DFT results

Compound & Symmetry & Theory & Result \\
\hline
monoclinic ordered CaHf$_{0.5}$Zr$_{0.5}$N$_2$ & #10 & DFT (r2SCAN) & elastic constant (C46) 2.7 GPa \\
triclinic C$_4$H$_{10}$N$_4$O$_2$ & #2 & r2SCAN+rVV10 shifted to the HSE06 gap & onset of direct absorption at 1 per μm 6.84 eV; computed onset above band gap 0.46 eV; onset of direct absorption at 10 per μm 6.94 eV; direct absorption at 589 nm 0.00 per μm; efficiency of an ideal solar cell 0.5 μm thick by direct absorption 0.0 % \\